Simulation summary

reaction MoH2Cp2(g) + 4 CH3CH2OH(g) → Mo(s) + 4 CH3CHO(g) + 5 C2H4(g) by ωB97M-V with measured sublimation enthalpies (remark: this method missed its lab check) → heat of reaction at 298 K (ΔH) 2.51 eV
reaction Ru(CH3)Cp(CO)2(g) + 8 CH3CH(CH3)OH(g) → Ru(s) + 8 CH3C(CH2)OH(g) + 2 CO(g) + 6 CH4(g) by CCSD(T) with measured sublimation enthalpies → heat of reaction at 298 K (ΔH) 3.97 eV
reaction Ir(CH2CHCHCH2)Cp(g) + 25/2 H2(g) → Ir(s) + 9 CH4(g) by ωB97M-V with measured sublimation enthalpies (remark: this method missed its lab check) → heat of reaction at 298 K (ΔH) -10.22 eV
reaction RhCp(CO)2(g) + 17/6 H2(g) → Rh(s) + 2/3 CpH(g) + 2 CO(g) + 5/3 CH4(g) by ωB97M-V with measured sublimation enthalpies (remark: this method missed its lab check) → heat of reaction at 298 K (ΔH) -1.58 eV
reaction NiCp(NO)(g) + 3 SiH2I2(g) → NiSi2(s) + SiI2(g) + 2 C2H2(g) + CO(g) + NH3(g) + 4 HI(g) by ωB97M(2) with measured sublimation enthalpies and rev-vdW-DF2's formation energy of the solid (remark: the same calculation in ωB97M-V missed its lab check) → heat of reaction at 298 K (ΔH) 4.80 eV